First-principles data

According to SevenNet-l3i5 (machine-learned potential), Zr3GeO8 (P-43m) has a ΔHf of -2.92 eV atom⁻¹.
According to AK13, the Ge_N defect in SrNbNO2 (Ima2) (on 1 of 6 sublattice sites) (remark: doubtful: the moment doesn't fit the electron count, so bands are partly filled on this k-mesh) has a net spin magnetic moment per cell of 0.501 Bohr magnetons and a maximum atom-resolved spin moment of 0.204 Bohr magnetons.